Simulation summary

| Formula | Space group | Method | Result |
|---|---|---|---|
| triclinic NaMn5S8 | P1 | r2SCAN meta-GGA | volume per atom 19 Å3/atom |
| orthorhombic La2YRhAl3Si2 | Amm2 | r2SCAN meta-GGA | formation energy per atom -0.8 eV per atom |
| AuAlSe2 | Ibam | r2SCAN+rVV10 | average net Bader charge per Au atom 0.02 e; average net Bader charge per Al atom 2.22 e; average net Bader charge per Se atom -1.12 e |
| tetragonal NbVCo2 | P4/mmm | r2SCAN meta-GGA | bare conduction-electron plasma energy Ep 3.95 eV; lowest-energy plasmon 16.72 eV; solar absorptance at zero transmittance 44 %; VLT (10 nm film) 16 %; hyperbolic bandwidth 0.00 eV; average interband contribution to Im(ε) in the 800–2500 nm range 30 |